Calculated properties

HSEsol+SOC run on (101) HfTiSi surface (space group P4/nmm, tetragonal), 9.9 Å thick film (remark: doubtful: it includes the strain energy of another functional's geometry) finished: surface energy = 2.9 J/m2
r2SCAN+SOC run on (001) HfPo surface (space group Fm3̄m, cubic), 11.9 Å thick film (remark: doubtful: it includes the strain energy of another functional's geometry) finished: surface energy = -1.4 J/m2
HSE06 hybrid DFT run on (110) SrAgBi surface (space group F4̄3m, cubic), 5.0 Å thick film (remark: doubtful: it includes the strain energy of another functional's geometry) finished: surface energy = 0.5 J/m2
r2SCAN+SOC run on (100) Mg₅La₆Ag surface (space group Cmmm, orthorhombic), 8.2 Å thick film (remark: doubtful: it includes the strain energy of another functional's geometry) finished: surface energy = 0.8 J/m2
PET-OMat-S (machine-learned potential) run on LaNiGe2 (space group Pnma), (001) surface, 5.2 Å film finished: surface energy = 1.0 J/m2
DFT (PBEsol) run on MgCoB (space group P4/nmm), (100) surface, 10.5 Å film finished: surface energy = 2.2 J/m2
DFT-LDA run on (110) Hf₃Au₅ surface (space group P4/mmm, tetragonal), 7.4 Å thick film (remark: doubtful: it includes the strain energy of another functional's geometry) finished: surface energy = 1.9 J/m2
N12 run on (101̄0) Sc₃Ru₂IrAl₃ surface (space group P6̄2m, hexagonal), 11.7 Å thick film (remark: doubtful: it includes the strain energy of another functional's geometry) finished: surface energy = 1.9 J/m2